DFT-PBEsol gives BaSrLa2Cu2S6 in Amm2 an onset of strong absorption (10 per μm) of 2.772 eV, a reflectance at 589 nm of 26.04 %, a refractive index at 589 nm of 3.079, an extinction coefficient at 589 nm of 0.118, a refractive index at 193 nm of 2.199 and an extinction coefficient at 193 nm of 1.742. DFT-HSE06 gives Zn2SnSiN4 in Pmn21, No. 31 an onset of strong absorption (10 per μm) of 4.259 eV, a reflectance at 589 nm of 15.69 %, a refractive index at 589 nm of 2.312, an extinction coefficient at 589 nm of 0.000, a refractive index at 193 nm of 2.752 and an extinction coefficient at 193 nm of 0.690.